Formula, Space group, Case, Theory, Result
PtTlPb, P4/nmm, -, "RPA on RPBE's orbitals, for r2SCAN+rVV10's lowest face", surface energy in the random phase approximation 0.71 J m-2
Cs16Ag7BiIn8Cl48, Fm-3m, -, DFT-r2SCAN, cell volume per atom 29.7 Å³ per atom
Na2HgTe, Fm-3m, -, r2SCAN+rVV10, shear modulus of elasticity 16 GPa; Young's modulus E 39 GPa
Zr3V3N, Fd-3m, -, "r2SCAN, with faces that a learned potential relaxed and DFT didn't", "nanoparticle formation energy ΔEf at a size of 5 nm, using slab models relaxed only with a machine-learned interatomic potential -0.278 eV per atom"
Re3B4, Cmcm, -, DFT-r2SCAN, calculated bandgap energy 0.00 eV
ordered GaSb0.125As0.875, F-43m, (100) facet, DFT-r2SCAN, surface formation energy 0.88 J m-2
NiHfW3O12, P2_13, -, DFT-HSE06, cell volume per atom 18.9 Å³ per atom
ZnRhTe, P-3m1, -, r2SCAN+D4, cell volume per atom 19.0 Å³ per atom